In-Ga-Zn oxide (amorphous, 10:1:1 metal atomic ratio), Zn atom (bonded to 4 O; 3.76 Å from the defect) at an O vacancy holding one H (charge -1; as H on metal; the missing O was bonded to 4 In; nearest metals In at 2.0 Å, In at 2.4 Å, Zn at 2.6 Å, In at 2.8 Å and In at 2.8 Å) / HSE06 on r2SCAN geometries (remark: such values missed their lab check; a learned potential made the glass; it may ionize in a larger cell; metals trap two of the electrons, and in HSE06 such forms are almost never as stable as charge +1; includes a lasting rearrangement of the glass; the sign means little, as η is near 1) / ⁶⁷Zn C_Q: -6.2 MHz
beta-Ga2O3 in C2/m, Ca on Ga's site next to Mg on Ga's site, in its lowest form at each charge / DD-r2SCAN (remark: the pair may not be bound; not checked against measurements) / (−2/−1) charge transition level above the VBM: 1.93 eV / pressure dependence of the (-1/-2) level above E$_{V}$, d(E$_{T}$ − E$_{V}$)/dP: -3 meV/GPa / d(E$_{C}$ − E$_{T}$)/dp, -1/-2 level: 48 meV/GPa
amorphous InZnO_x (In/Zn = 1/2), In atom (bonded to 4 O; 3.68 Å from the defect) at an O vacancy holding two H (charge +2; as one H on metal and a hydroxyl; the missing O was bonded to 1 In and 3 Zn; nearest metals Zn at 1.7 Å, In at 1.9 Å, Zn at 2.2 Å, Zn at 2.7 Å and In at 3.3 Å) / LAK on r2SCAN geometries (remark: such values missed their lab check, which had only other elements; a learned potential made the glass; the sign means little, as η is near 1) / ¹¹⁵In quadrupolar coupling constant C_Q: 179 MHz
platinum germanide Pt$_{3}$Ge$_{2}$ in No. 63 / DFT-PBEsol (remark: the lattice has imaginary phonons at 295 K in one or more functionals) / unit-cell parameter a: 3.4763 Å / length of lattice vector b: 12.1347 Å / lattice parameter c: 7.5814 Å
α-cristobalite SiO2(101) with 4.9 single silanols per nm², band of the skeletal bend at CH bonded to two C and O (mixed with the rock of CH3 bonded to C; skeletal bend at Hf bonded to two Cl and three O; 2 modes per cell) at the reacting site after the step O-HfCl3* + iPrOH → O-HfCl2(OiPr)* + HCl (earlier: HfCl4 binds at O-H and loses Cl as HCl), 1.6 nm² cell / r2SCAN+rVV10 (remark: not checked against measurements; the product may have lower forms) / IR intensity per cell with the field normal to the surface: 14 km/mol
an S vacancy with added H near the interface of amorphous HfO2 on monolayer WS2, 1.5 Å into the monolayer WS2 from interface 1 / HISS (remark: one site in one model; not checked against measurements) / energy required to remove the H atom to a free neutral atom at fixed defect charge -2: 2.60 eV
gallium phosphide, Ru$_{Ga}$, charge -1, spin 1, about C3v symmetry, nucleus: P with 4 Ga at 2.36 to 2.38 Å, 5.98 Å from the atom with the most spin, mean of 3 alike / DFT-HSE06 (remark: the ground state is unsure; the isotropic part lacks core polarization) / smallest-magnitude principal value of the ³¹P hyperfine tensor: 11.4 MHz / middle principal phosphorus-31 HFC value by magnitude: 11.5 MHz / ³¹P HFC A$_{zz}$ (principal value of largest magnitude): 14.6 MHz
gaseous AsO, name: arsenic monoxide / binary-encounter-Bethe (BEB) theory on G0W0 levels//ωB97X-D3(BJ) (remark: not checked against measurements) / position of the maximum in the electron ionisation cross-section: 72 eV
bare Pt(111) surface, ordered monolayer of the carboxylic acid C9H18O2 (R-COOH → RCOO* + ½ H2, R = octyl), 4.28 × 10¹⁴ molecules/cm², 2 per cell / optB88-vdW on rev-vdW-DF2 geometries (remark: not checked against measurements) / monolayer formation energy per molecule from the uncoated substrate and the vapor (negative values favorable): -1.14 eV
supported Sb_3 cluster on bare θ-TaN(0001), Ta-terminated, most stable flat-lying geometry / DFT-PBEsol / r$_{min}$(Sb-Sb) within the cluster: 3.36 Å / shortest distance to a surface Ta atom: 2.79 Å / total Bader charge of the cluster: -1.25 e / Hirshfeld net spin population N↑ − N↓ of the cluster: 0.0 μB / E$_{adh}$, frozen free-cluster reference (positive = bound): 12.87 eV
interstitial H in amorphous SnO2, 156-atom sample no. 5 / DFT-HSE06 (remark: a learned potential made the glass; not checked against measurements; the RPA puts such levels lower in energy) / conduction band minimum minus the (+1/-1) transition level from the lowest formation energy over sites in each charge state (only the hydride included for -1): -1.34 eV / trap depth below E$_{C}$ of the (+1/-1) level, with the energetically preferred site taken for each charge: -0.69 eV
pristine (110) face of RuO$_{2}$, ordered monolayer of the alcohol C4H10O (R-OH → RO* + H*, R = butyl, H* on a surface anion) / r2SCAN+rVV10 on rev-vdW-DF2 geometries (remark: not checked against measurements; r2SCAN+rVV10's magnetism here may be an artefact; a small difference, which magnifies errors; at one density or more, protons moved, so the layer isn't quite the equation's product; at one density or more, without spin, though the layer may be magnetic) / ΔE per added molecule (3.40 → 5.10 molecules/nm², ΔE < 0 favorable): -1.5 eV
Mo-doped MgZnO$_{2}$ (Pmc2₁), 12.5% Mo_Zn, 2.6×10²¹ cm⁻³, ordered alloy, periodic neutral dopants, undoped r2SCAN lattice, site symmetry m, no SOC / TASK on r2SCAN geometries (remark: not checked against measurements; the host is distorted throughout the cell; another form is close in energy, and other methods may prefer it; the valence band edge is ill-defined) / calculated centroid of the second-lowest majority-spin impurity band in the band gap, measured from the valence band maximum: 2.19 eV / calculated bottom of the second-lowest in-gap impurity band in the majority-spin channel, referenced to the valence band maximum: 2.14 eV / calculated top of the second-lowest majority-spin impurity band in the band gap, measured from the valence-band maximum: 2.25 eV / band filling of the second-lowest majority-channel impurity band inside the gap: 100 % / on-site Mo contribution to the second-lowest majority-channel impurity band in the forbidden gap: 69 % / 2nd-lowest majority-spin in-gap IB weight on Mo's neighbors: 15 %
amorphous GaZnO_x (Ga/Zn = 1/5), O atom (neighbours Zn at 1.98 Å (which has 4 O), Zn at 2.02 Å (4 O), Zn at 2.10 Å (3 O), Zn at 2.16 Å (4 O), Zn at 2.30 Å (4 O); 2.86 Å from the defect) at an O vacancy (charge 0; the missing O was bonded to 4 Zn; nearest metals Zn at 1.5 Å, Zn at 1.5 Å, Zn at 1.9 Å, Zn at 2.4 Å and Zn at 3.4 Å) / r2SCAN ΔSCF (remark: not checked against measurements; a learned potential made the glass) / O 1s core-level binding energy shift relative to the O average in the defect-free film: -0.23 eV
HCOOH(ads) → HCO(ads) + OH(ads) on Rh(211) at an acac precoverage of 1.7 nm⁻², 1.78 nm² cell, acac: acetylacetonate / harmonic transition-state theory on r2SCAN+rVV10//rev-vdW-DF2 (remark: the same calculation in rev-vdW-DF2 missed its lab check on clean surfaces' barriers; the slab's lower magnetic state isn't used) / lg(k$_{fwd}$/s⁻¹) at 200 °C: 7.3 / lg(k$_{fwd}$/s⁻¹) at 300 °C: 8.1 / lg(k$_{fwd}$/s⁻¹) at 400 °C: 8.7 / log10 of the backward rate constant in site⁻¹ s⁻¹ at 300 °C and unit coverages: 2.2
hydroxylated wurtzite ZnO(0001), with 5.6 bridging OH per nm², F atom (bonded to Mo, and to Zn of the surface) of intact adsorbed MoF6, coverage 0.92 per nm² / r2SCAN+rVV10 (remark: the slab has an unscreened polarization field; partly dissociated, with a bond stretched by over 18%; a bond of the surface opens) / d(F–Mo): 2.11 Å / bond length between adsorbate F and surface Zn: 2.15 Å / height above the topmost non-hydrogen atom of the adsorbate-free surface: 0.3 Å